Calculated properties

compound	symmetry	case	functional	remark	result
MoZn	I4/mmm	-	PBEsol	-	density of states within about 0.2 eV of the Fermi level 0.383 states/eV per atom
MnP-type VS	-	-	LAK	-	density of states within about 0.2 eV of the Fermi level 0.841 states/eV per atom
Sr2Zn2GeSn	P-6m2	-	LDA+U	-	density of states within about 0.2 eV of the Fermi level 0.291 states/eV per atom
UIn3	Pm-3m	-	HSE06	not the ground state	density of states within about 0.2 eV of the Fermi level 0.345 states/eV per atom; spin polarisation near the Fermi level -15.76 %; shear modulus (Hill average) 42.34 GPa; Young's modulus (Hill average) 104.8 GPa; elastic constant C11 117.8 GPa; elastic constant C12 41.19 GPa
Co2AlSi2	P-3m1	applied [1-100]–[11-20] shear of +1.12%	PBEsol	-	density of states within about 0.2 eV of the Fermi level 0.294 states/eV per atom; energy relative to the unstrained cell 0.548 meV/atom; shear stress 1.302 GPa
Nb2SnTe6	C2/m	-	MS2	-	density of states within about 0.2 eV of the Fermi level 0.503 states/eV per atom
Ti3NiS6	R-3	-	PBEsol	-	density of states within about 0.2 eV of the Fermi level 0.361 states/eV per atom
Zr3O	P6322	15 GPa	r2SCAN	-	density of states within about 0.2 eV of the Fermi level 0.552 states/eV per atom
AuInSb	I4mm	-	rev-vdW-DF2	-	density of states within about 0.2 eV of the Fermi level 0.464 states/eV per atom; mean Fermi velocity 8.143 10⁵ m/s
L10 VRh	-	12 GPa	WC	-	density of states within about 0.2 eV of the Fermi level 1.041 states/eV per atom; mean Fermi velocity 4.576 10⁵ m/s
LaCuCoP2	I-4m2	-	r2SCAN	doubtful: it relaxed to a cell whose proportions differ from the given one's by over 8%	density of states within about 0.2 eV of the Fermi level 0.668 states/eV per atom
Ru3ZnSi2	P4/mmm	at 6 GPa	r2SCAN	-	density of states within about 0.2 eV of the Fermi level 0.583 states/eV per atom
NiAgCu5	R3m	-	PBEsol	-	density of states within about 0.2 eV of the Fermi level 0.442 states/eV per atom
Zr5Ni2Pd	P-4m2	-	GAM	-	density of states within about 0.2 eV of the Fermi level 1.057 states/eV per atom
MgCdCu4P4	C2/m	-	vdW-DF-cx	-	density of states within about 0.2 eV of the Fermi level 0.472 states/eV per atom
CrRu5	P-62m	-	r2SCAN	-	density of states within about 0.2 eV of the Fermi level 0.832 states/eV per atom